clean monoclinic HfO$_2$($\bar{1}$11), reaction TaCl5 → TaCl4* + Cl* (dissociative adsorption), computational cell spanning 1.31 nm^2 by r²SCAN+rVV10 (remark: this method missed its lab check on barriers) -> activation energy E$_a$ measured from the adsorbed state 0.50 eV, ΔE‡ relative to separated reactants -3.03 eV, barrier ΔE‡ to the back reaction 0.70 eV
LiF(100), ligand transfer F* + NbCl5 → Cl* + NbFCl4, which hands Cl to a top Li atom (originally bonded to 5 F), 1.18 nm² cell by ωB97M-V//r²SCAN+rVV10 (remark: r2SCAN+rVV10 missed its lab check on barriers; a higher saddle may lie on the way; a lower path may exist) -> E$_a$ from the adsorbed state 0.79 eV, energy of the transition state relative to the isolated reactants -0.47 eV, reverse barrier from the adsorbed products 0.59 eV, maximum energy climb along the path through desorption, from any state to a later one 1.23 eV
α-cristobalite SiO$_2$(101) surface with 4.9 single silanol groups/nm², reaction O-H* + Al(OMe)3 → O-Al(OMe)2* + MeOH (first ligand exchange), computational cell spanning 1.63 nm^2 by RPBE//r²SCAN+rVV10 (remark: r2SCAN+rVV10 missed its lab check on barriers) -> activation energy E$_a$ measured from the adsorbed state 0.21 eV, ΔE‡ relative to separated reactants -0.59 eV, reverse barrier from the adsorbed products 0.90 eV, largest energy rise from any state to any later state along the reaction coordinate, including product desorption 0.61 eV
fluorinated α-Al2O3(0001), with 10.2 F per nm², ligand transfer F* + GeCl4 → Cl* + GeFCl3, which hands Cl to a top Al atom (originally bonded to 2 O and 2 F), 1.37 nm² cell by ωB97M-V//r²SCAN+rVV10 (remark: r2SCAN+rVV10 missed its lab check on barriers; the starting site has a lower form) -> E$_a$ from the adsorbed state 0.48 eV, energy of the transition state relative to the isolated reactants 0.01 eV, reverse barrier from the adsorbed products 0.48 eV
bare tetragonal SrTiO3(001), SrO-ended, etch step CCl4(g) → CCl3 (on 1 Sr) + Cl (on 2 Sr), where the CCl3 is held only through its Cl, with no bond from its C to the surface (CCl4 breaking its C-Cl bond), 1.21 nm² cell by rev-vdW-DF2//r²SCAN+rVV10 (remark: not checked against measurements; a structure isn't fully relaxed; the path was followed in a higher electronic state) -> E$_a$ from the adsorbed state 1.07 eV, energy of the transition state relative to the isolated reactants 0.42 eV, activation barrier in the reverse direction -0.08 eV, overall energy barrier (largest energy rise from any state to any later state) 1.15 eV
bare GaAs(111)B-(2×2), reaction PH2C(CH3)3(g) → PHC(CH3)3* + H* (dissociative adsorption) at two atoms of one trimer (bare As and bare As), 1.66 nm² simulation cell by RPBE//r²SCAN+rVV10 (remark: r2SCAN+rVV10 missed its lab check on barriers) -> E$_a$ from the adsorbed state 2.06 eV, apparent activation energy (TS relative to the separated reactants) 2.34 eV, ΔE‡_rev 1.35 eV, overall activation energy, largest rise from any state to a later one 2.34 eV
clean InAs(001)-β2(2×4), reaction PH2C(CH3)3(g) → PHC(CH3)3* + H* (dissociative adsorption; PHC(CH3)3 goes to the In atom and H to the As atom) at a threefold atom at the trench's edge and the dimer atom that it bears (bare In and bare As), 2.96 nm² cell by r²SCAN+rVV10 (remark: this method missed its lab check on barriers) -> E$_a$ from the adsorbed state 1.28 eV, apparent activation energy (TS relative to the separated reactants) 0.12 eV, ΔE‡_rev 0.80 eV
adsorbate-free InSb(110), reaction Al(CH3)3(g) → Al(CH3)2* + CH3* (dissociative adsorption; Al(CH3)2 goes to the Sb atom and CH3 to the In atom) at two bonded surface atoms (bare In and bare Sb), 1.80 nm² simulation cell by HSE06-D3(BJ)//r²SCAN+rVV10 (remark: r2SCAN+rVV10 missed its lab check on barriers) -> E$_a$ from the adsorbed state 0.38 eV, apparent activation energy (TS relative to the separated reactants) -0.56 eV, ΔE‡_rev 0.47 eV, overall activation energy, largest rise from any state to a later one 0.38 eV
OH-terminated Si(111) (one OH per top-layer Si), etch step (*Si)3Si(OH) + HF(g) → (*Si)2SiF(OH) + *SiH (HF breaking the Si-Si back bond), lateral cell size: 1.15 nm² by rev-vdW-DF2//r²SCAN+rVV10 (remark: r2SCAN+rVV10 missed its lab check on barriers) -> E$_a$ (from the adsorbed state) 1.69 eV, E(TS) − E(separated reactants) 0.91 eV, backward activation energy E$_a$,b 1.59 eV
clean monoclinic ZrO$_2$(001) surface, etch step Br2(g) → Br (on 1 O) + Br (on 2 Zr), with the surface's O-Zr and Zr-O formed, and O-Zr and Zr-O parted (Br2 breaking its Br-Br bond), in-plane supercell area: 1.07 nm2 by RPBE//r²SCAN+rVV10 (remark: not checked against measurements; a higher saddle may lie on the way; the saddle covers only a later part of the step; the saddle may be that of another motion; the surface is metastable, as it has a lower form) -> activation energy referenced to the starting configuration of the path 0.41 eV, energy of the transition state relative to the isolated reactants 0.10 eV
otherwise H-covered 3C-SiC(001)-2×1, reaction F* + H* → HF(g) (recombinative desorption) at the two atoms of one dimer (Si-F and Si-H), 1.52 nm² cell by HSE06-D3(BJ)//r²SCAN+rVV10 (remark: r2SCAN+rVV10 missed its lab check on barriers; no saddle was found) -> energy barrier 4.33 eV
H-covered Si$_{0.5}$Ge$_{0.5}$(100) surface (2×1, 1 H on each dimer atom), etch step (*Ge)(*Si)GeH2 → the surface without it + GeH2(g) (GeH2 leaving; once the site has reacted with 1 H2), at the Ge that starts bonded to H at 1.53, H at 1.54, Si at 2.39 and Ge at 2.43 Å, whose 2.39 Å bond breaks, whose 2.43 Å bond breaks, 1.22 nm² cell by HSE06-D3(BJ)//r²SCAN+rVV10 with a ωB97M-V cluster correction (remark: r2SCAN+rVV10 missed its lab check on barriers; no saddle was found; one random arrangement of the alloy) -> activation energy E$_a$ 4.24 eV
AlN(10$\bar{1}$0) terminated by Al–NH$_2$ and N–H groups (one per surface Al and N, respectively), reaction N-AlMeCl* + NH2 → N-AlCl(NH2)* + Me (ligand's substitution by a radical; following N-H* + AlMe2Cl → N-AlMeCl* + CH4; the grafted Al is bonded to one N and one NH2 of the surface), computational cell spanning 0.93 nm^2 by rev-vdW-DF2//r²SCAN+rVV10 (remark: not checked against measurements) -> activation energy E$_a$ measured from the adsorbed state 0.70 eV, ΔE‡ relative to separated reactants 0.49 eV, reverse barrier from the adsorbed products 1.84 eV
β-Si$_3$N$_4$(0001) with NH$_2$ and NH coverages of 6.0 and 6.0 nm⁻², etch step (*N)SiF3 + PF3(g) → *N(PF2) + SiF4(g) (PF3 breaking the last Si-N back bond; once the site has reacted with 2 HF), lateral cell size: 1.50 nm² by RPBE//r²SCAN+rVV10 (remark: r2SCAN+rVV10 missed its lab check on barriers) -> E$_a$ (from the adsorbed state) 2.30 eV, E(TS) − E(separated reactants) 2.44 eV, reverse barrier from the adsorbed products 1.94 eV, overall activation barrier including desorption (largest uphill energy difference from any state to a later one) 2.44 eV
otherwise hydrogen-terminated diamond(110), reaction H(g) + F* → HF(g) (abstraction by a radical) at a surface C atom, H* on an C next to the site, 1.07 nm² cell by rev-vdW-DF2//r²SCAN+rVV10 (remark: r2SCAN+rVV10 missed its lab check on barriers) -> E$_a$ from the adsorbed state 0.50 eV, apparent activation energy (TS relative to the separated reactants) 0.42 eV, reverse barrier from the adsorbed products 1.70 eV, overall barrier height, largest energy difference between any state and a later, higher one, counting desorption 0.50 eV
bare β-Ga2O3(010), etch step *OH + *OH → *O + H2O(g) (H2O forming from OH and a neighbouring OH; once the site has reacted with 2 HCl), 1.37 nm² cell by RPBE//r²SCAN+rVV10 (remark: not checked against measurements; a higher saddle may lie on the way; the initial surface may have a lower form; the saddle covers only a later part of the step; the surface is metastable, as it has a lower form) -> activation energy E$_a$ 1.60 eV